v2-sregTM run on lead tin oxide (Pb3SnO6) in No. 148 finished: computed Eg = 1.03 eV
SOGGA11 run on scandium iron oxide (Sc3FeO) in No. 221 finished: DOS near EF (about ±0.2 eV) = 1.202 states/eV per atom, DOS spin polarization near EF = 19.78 %, maximum local spin moment = 2.171 μB